First-principles data

* Na2TiF6 (space group P-31m), neutral F vacancy, 27-atom cell, from the pure elements: SevenNet-l3i5 (machine-learned potential) formation energy 4.65 eV
* ordered Cd0.25Zn0.75O (space group P21), neutral point defect Va_Cd, 32-atom supercell: DFT (r2SCAN) net spin moment of the cell 1.934 μB, largest spin moment on one atom 0.363 μB
* (10-10) In6 La1 Y2 surface (space group P6/mmm), 14.7 Å thick layer: MS-PBEl work function 3.98 eV
* Ba4 Bi1 O1 P1 (space group I4mm): MACE-MPA-0 (machine-learned potential) elastic constant C44 12.36 GPa, Poisson's ratio (Hill average) 0.295, longitudinal speed of sound in a polycrystal 3.201 km/s, transverse speed of sound in a polycrystal 1.726 km/s, elastic Debye temperature 174.4 K
* H2 S2 Sr1 (space group P-3m1), 2D slab, 4-layer slab: rVV10 ionization potential 5.29 eV
* Mo3 W4 (space group C2/m): DFT (r2SCAN) volume 15.8 Å³/atom
* TiFeSi (space group P-62m), neutral Fe vacancy, 27-atom cell: DFT-PBEsol density of states within about 0.4 eV of the Fermi level 0.725 states/eV per atom, net spin moment of the cell 0.000 μB, largest spin moment on one atom 0.000 μB
* Sb5 Ti10 V1 (space group C2), neutral point defect Va_Sb (next to 10 Ti), 32-atom supercell: DFT-PBEsol density of states within about 0.4 eV of the Fermi level 1.067 states/eV per atom
* Br5 Cs2 Fe2 I1 (space group Cm): DFT-PBEsol mean distance from Br to its nearest neighbour 2.385 Å, mean distance from I to its nearest neighbour 2.570 Å
* RhPt3 (space group I4/mmm), (100) surface, 3.9 Å film: HSE12s calculated band gap 0.00 eV
* Ga2 Se5 (space group C2/m): MGGAC calculated band gap 1.97 eV
* Hf2VTa2C5 (space group Cm): DFT-PBEsol density of states within about 0.4 eV of the Fermi level 0.322 states/eV per atom
* (100) H4 K2 Pt1 surface (space group P42/mnm), 8.3 Å thick layer: HISS electron affinity 1.40 eV
* LaCuAuGe2 (space group I-4m2): DFT (r2SCAN) density of states within about 0.2 eV of the Fermi level 0.260 states/eV per atom
* Ba3Sr3Sn2O2 (space group R-3m): DFT-PBEsol elastic constant C44 32.35 GPa, Poisson's ratio (Hill average) 0.203, longitudinal speed of sound in a polycrystal 4.066 km/s, transverse speed of sound in a polycrystal 2.483 km/s, elastic Debye temperature 265.4 K
* C2 Co3 Fe1 Mn2 Sc2 (space group Fmmm): DFT-PBEsol density of states within about 0.4 eV of the Fermi level 0.822 states/eV per atom, spin polarisation near the Fermi level -39.13 %, largest spin moment on one atom 1.413 μB, orbital moment of the most magnetic element 0.033 μB, energy of mixing from ScMnCo2C and ScMnFe2C in the P4/mmm structure -3.110 meV/atom, shear modulus (Hill average) 103.4 GPa